DFT results

1. rock-salt InSe in Fm-3m, +1% uniaxial strain along [001]: DFT-LDA frequency of the lowest Γ-point optical mode (negative values denote imaginary frequencies) 91.06 1/cm
2. InAlCd₄Sr₂Si₂ in C2, no. 5: PET-OMAD-S (machine-learned potential) frequency of the lowest Γ-point optical mode (negative values denote imaginary frequencies) 50.07 1/cm
3. In₃BP₂Sb₂ in Cm, no. 8: PET-OMAD-S (machine-learned potential) frequency of the lowest Γ-point optical mode (negative values denote imaginary frequencies) 33.28 1/cm
4. Ca₃SeC₃ in Cmmm, no. 65, [010] axis strained uniaxially by +1.5%: PET-MAD-S 1.6+D3(BJ) (machine-learned potential) frequency of the lowest Γ-point optical mode (negative values denote imaginary frequencies) 52.17 1/cm
5. PtCaGeSi₂ in I4mm, no. 107: hybrid DFT (HSE06) frequency of the lowest Γ-point optical mode (negative values denote imaginary frequencies) 104.7 1/cm
6. CdZnTe2 in Pmm2, -2% biaxial strain in the (001) plane: bond-order (force field) frequency of the lowest Γ-point optical mode (negative values denote imaginary frequencies) 34.54 1/cm
7. Cd₃MgS₂Se₂ in R-3m, no. 166: PET-OMAD-S (machine-learned potential) frequency of the lowest Γ-point optical mode (negative values denote imaginary frequencies) 52.31 1/cm
8. Rh₃Nb₂Ta in P4/mmm, no. 123: DFT (PBEsol) frequency of the lowest Γ-point optical mode (negative values denote imaginary frequencies) 80.37 1/cm
9. Zn₂CdTe₃ in P3m1, no. 156: DFT (r2SCAN) frequency of the lowest Γ-point optical mode (negative values denote imaginary frequencies) 21.98 1/cm, directionally averaged lattice thermal conductivity κL at 300 K 5.256 W m-1 K-1, phonon thermal conductivity perpendicular to the c-axis at 300 K 5.851 W m-1 K-1, average κL at 300 K (isotopically pure) 5.394 W m-1 K-1
10. Cs₃PS₃ in R3m, no. 160, [1-100] axis strained uniaxially by +1.5%: DFT (r2SCAN) frequency of the lowest Γ-point optical mode (negative values denote imaginary frequencies) 38.95 1/cm, ⟨ε∞⟩ 3.659, long-wavelength index of refraction (isotropic average) 1.913
11. ordered Zn₀.₇₅Cd₀.₂₅Te in Amm2, no. 38: DFT (PBEsol) frequency of the lowest Γ-point optical mode (negative values denote imaginary frequencies) 10.69 1/cm
12. LiH₃N₃C₃O₃Cl in R3m, no. 160: DFT (r2SCAN) frequency of the lowest Γ-point optical mode (negative values denote imaginary frequencies) 46.99 1/cm, ⟨ε∞⟩ 2.514, long-wavelength index of refraction (isotropic average) 1.585, birefringence (ne − no) -0.273
13. BiAgMg in P4/nmm, no. 129: DFT (r2SCAN) frequency of the lowest Γ-point optical mode (negative values denote imaginary frequencies) 29.71 1/cm
14. ZnZrHf in P6₃/mmc, no. 194: DFT (PBEsol) frequency of the lowest Γ-point optical mode (negative values denote imaginary frequencies) 55.03 1/cm
15. Cu4Hg2SiGeS8 in Pm, +1% uniaxial strain along [100]: hybrid DFT (HSE06) frequency of the lowest Γ-point optical mode (negative values denote imaginary frequencies) 36.92 1/cm
16. rhombohedral Bi in R-3m, +1.6% biaxial strain in the (11-20) plane: PET-OMat-S (machine-learned potential) frequency of the lowest Γ-point optical mode (negative values denote imaginary frequencies) 79.41 1/cm
17. ZnInTi₂ in P4/mmm, no. 123: PET-OMat-S (machine-learned potential) frequency of the lowest Γ-point optical mode (negative values denote imaginary frequencies) 102.0 1/cm
18. Zn₂CdMgTe₄ in P-4m2, no. 115: PET-OMat-S (machine-learned potential) frequency of the lowest Γ-point optical mode (negative values denote imaginary frequencies) 37.37 1/cm, directionally averaged lattice thermal conductivity κL at 300 K 6.010 W m-1 K-1, phonon thermal conductivity perpendicular to the c-axis at 300 K 6.689 W m-1 K-1, lattice thermal conductivity parallel to c (300 K) 4.653 W m-1 K-1, average κL at 300 K (isotopically pure) 6.169 W m-1 K-1
19. ScCo4Zn in F-43m, +3% uniaxial strain along [111]: DFT (PBEsol) frequency of the lowest Γ-point optical mode (negative values denote imaginary frequencies) 124.1 1/cm
20. NbLaCa₂O₆ in R3, no. 146, biaxially strained by -1% in the (0001) plane: DFT (PBEsol) frequency of the lowest Γ-point optical mode (negative values denote imaginary frequencies) 133.5 1/cm, ⟨ε∞⟩ 4.539, long-wavelength index of refraction (isotropic average) 2.130, birefringence (ne − no) -0.039
21. Sn₂PtCdO₆ in Cmmm, no. 65, 1.5 GPa: DFT (PBEsol) frequency of the lowest Γ-point optical mode (negative values denote imaginary frequencies) 63.14 1/cm
22. Ti3GaC in Pm-3m: DFT (r2SCAN) frequency of the lowest Γ-point optical mode (negative values denote imaginary frequencies) 163.8 1/cm
23. hexagonal Mn3Ge in P63/mmc, +2.4% biaxial strain in the (0001) plane, other dimensions held: DFT (r2SCAN) frequency of the lowest Γ-point optical mode (negative values denote imaginary frequencies) 102.5 1/cm
24. CdZnS2 in P-4m2: DFT (PBEsol) frequency of the lowest Γ-point optical mode (negative values denote imaginary frequencies) 61.87 1/cm, directionally averaged lattice thermal conductivity κL at 300 K 14.81 W m-1 K-1, phonon thermal conductivity perpendicular to the c-axis at 300 K 15.23 W m-1 K-1, lattice thermal conductivity parallel to c (300 K) 13.99 W m-1 K-1, average κL at 300 K (isotopically pure) 15.84 W m-1 K-1
25. Al₃In₃N₂As₄ in P3m1, no. 156: DFT (PBEsol) frequency of the lowest Γ-point optical mode (negative values denote imaginary frequencies) 30.27 1/cm
26. rhombohedral graphite (C), uniaxial [11-20] strain of +2%, laterally clamped: DFT-LDA frequency of the lowest Γ-point optical mode (negative values denote imaginary frequencies) 881.7 1/cm
27. AlGaNAs in R3m, no. 160: PET-OMat-S (machine-learned potential) frequency of the lowest Γ-point optical mode (negative values denote imaginary frequencies) 57.90 1/cm
28. AuNi₄Lu in F-43m, no. 216, at the lattice parameters of HfNi₄Au: DFT (r2SCAN) frequency of the lowest Γ-point optical mode (negative values denote imaginary frequencies) 122.5 1/cm
29. Bi₄P₂S₃ in P-3m1, no. 164, at the lattice parameters of Bi₄As₂S₃: HSE06+D3 frequency of the lowest Γ-point optical mode (negative values denote imaginary frequencies) -44.30 1/cm
30. Mn2RhB2 in Cmmm, +4.5% shear strain between [010] and [001]: DFT (r2SCAN) frequency of the lowest Γ-point optical mode (negative values denote imaginary frequencies) 193.2 1/cm
31. RhIrSrB₂ in I-4m2, no. 119: hybrid DFT (HSE06) frequency of the lowest Γ-point optical mode (negative values denote imaginary frequencies) 95.41 1/cm
32. CoIrMnGe in F-43m, no. 216, 6 GPa: hybrid DFT (HSE06) frequency of the lowest Γ-point optical mode (negative values denote imaginary frequencies) 185.8 1/cm